Calculations on I3P (R-3, No. 148) with PBEsol+D3(BJ) yield a direction-averaged hole mass mh (harmonic mean) of 9.106 mₑ.
Calculations on Mg2ZnO3 (P-3m1) (+3% uniaxial strain along [0001], other dimensions held) with PBE yield a direction-averaged hole mass mh (harmonic mean) of 1.066 mₑ, an elastic strain energy of 8.067 meV atom⁻¹ and a uniaxial stress (+ tensile, − compressive) of 9.059 GPa.
Calculations on O5SnW (I4mm, No. 107) with vdW-DF (remark: doubtful) yield a direction-averaged hole mass mh (harmonic mean) of 1.704 mₑ.
With PBEsol, we obtain for Cd2GeO6Sn (R3, No. 146) a direction-averaged hole mass mh (harmonic mean) of 2.018 mₑ.